Simulation summary

cubic spinel ZnIn2O4; HSE06 with spin-orbit coupling where it matters, at 300 K; HSE06 electron DOS mass: 0.24 m0
orthorhombic TaNb2Mo2(010) surface (space group Cmcm); DFT (r2SCAN); O adsorption energy (r2SCAN): -2.438 eV
trigonal Ti3MoIr2(11-20) surface (space group P-3m1); DFT (r2SCAN); E_surf: 2.8 J/m²
InPS4 (space group I-4); r²SCAN+rVV10, without spin-orbit coupling, at 300 K; electron DOS mass: 0.93 m0; m*_DOS,h: 1.55 m0
trigonal NiIn2Se4 (space group P-3m1); r²SCAN+rVV10; calculated density: 5.64 g/cc; energy above the convex hull of competing phases: 16 meV atom⁻¹
γ-TaON, Cl_{i}; r²SCAN, against HSE06's band edges; donor transition level below the conduction band minimum: 2.30 eV; depth of the deepest CTL from the closest band edge: 1.07 eV; acceptor ionisation energy (E_A − E_V): 1.07 eV
Cd2Ta2O7 (space group Fd-3m); DD-r²SCANH with spin-orbit coupling; E_g^dir − E_g (DD-r2SCANH): 0.40 eV
rhombohedral La2GeS (space group R-3m); r²SCAN+rVV10; modulus of rigidity: 37 GPa; Young's modulus (Y): 94 GPa